First-principles data

[AM05] V3Co2Pt (P4/mmm), on the lattice of V3Rh2Pt: DOS within ~0.2 eV of EF = 1.222 states/eV per atom
[HSE06] tetragonal Ba₂MoWO₈ (I4̄, tetragonal) (remark: doubtful): harmonic average of the effective mass of holes over crystal directions = 3.253 mₑ
[HSE06] orthorhombic Pd₆CoAl₂ (Fmmm, orthorhombic) (remark: not the ground state): heat of formation = -0.79 eV per atom
[HSE06] monoclinic Pt₂VTeSe₅ (Cm, monoclinic) (remark: doubtful: it includes the strain energy of another functional's geometry): heat of formation = -0.53 eV per atom
[HSE06] rhombohedral CsNa₂P (R3̄m, rhombohedral), lattice fixed to that of CsNa₂As: theoretical direct band gap = 0.785 eV, harmonic average of the effective mass of holes over crystal directions = 0.396 mₑ
[r2SCAN] tetragonal Ag₃CuS₂ (I4₁/a, tetragonal), under biaxial strain of +0.8% in the (001) plane: strain along the (001) plane normal = -0.784 %
[r²SCAN+D3(BJ)] trigonal TaPt₄S₇Se₃ (P3m1, trigonal), sheared by +2.25% between the [11̄00] and [0001] axes: DOS within ~0.4 eV of EF = 0.192 states/eV per atom, energy relative to the unstrained structure = 0.572 meV per atom, shear stress σs = 0.407 GPa
[PBEsol] tetragonal Fe₆CoMn₂Ni₃ (P4mm, tetragonal) (remark: doubtful): DOS within ~0.4 eV of EF = 1.132 states/eV per atom, spin polarization near EF = -14.80 %, largest atomic spin magnetic moment = 2.509 μB